1. PbHgSe2, sheet: HSE03 theoretical bandgap energy 0.9 eV
2. Na2TaNbO6 in R-3, -1% uniaxial strain along [0001]: PBE average transverse strain 0.257 %
3. ScAl3O6 in R3: MACE-MPA-0+D3(BJ) (machine-learned potential) G_H 116.7 GPa, Young's modulus E in the Hill approximation 295.9 GPa, elastic constant C11 406.2 GPa, elastic constant C12 165.6 GPa, elastic constant C13 114.0 GPa, elastic constant C33 330.1 GPa
4. scandium indium nitride (ScInN₂) in R3̄m, ε = +1.6% along [0001], all other strain components zero: PBEsol hole effective mass (harmonic mean over directions) 0.409 m₀, ΔE vs. the undeformed cell 3.190 meV/atom, uniaxial stress (tension positive) 5.619 GPa
5. MnTaO₂Se₂ in Cmmm: PBEsol density of states within about 0.4 eV of the Fermi energy 0.288 states/eV per atom, maximum spin magnetic moment on a single atom 3.543 Bohr magnetons
6. CdCl2-type NiCl₂: LDA (remark: without LO-TO splitting) top zone-centre optical mode 284 cm-1
7. indium sulfide (In₂S) in Pn3̄m: PW91 theoretical bandgap energy 0.0 eV
8. ZnCdSeTe in Pmm2, under uniaxial strain of +1% in the [010] direction: HSEsol theoretical bandgap energy 1.4 eV
9. zirconium sulfide (ZrS) in P4/nmm, +1% (100) biaxial strain: PET-MAD-S 1.6 (machine-learned potential) ΔE vs. the undeformed cell 1.853 meV/atom, mean in-plane stress (negative in compression) 1.371 GPa
10. In3AlAs4 in Cm, -1% biaxial strain in the (001) plane: PET-OMAD-S (machine-learned potential) V/N 27 Å³/atom
11. manganese telluride (MnTe) in P6₃/mmc, +0.5% (112̄0) biaxial strain: LDA density of states within about 0.2 eV of the Fermi energy 0.533 states/eV per atom, avg. Fermi velocity v_F 2.774 10⁵ m/s, maximum spin magnetic moment on a single atom 3.510 Bohr magnetons; vs measured: unstrained MnTe (NiAs type, P63/mmc): ordered moment = 5 μB (for Mn)
12. Mo₄S₇Se in P3m1, at a pressure of 3 GPa: GFN1-xTB (tight binding) (remark: doubtful: it relaxed to a cell whose proportions differ from the given one's by over 8%) V/N 17 Å³/atom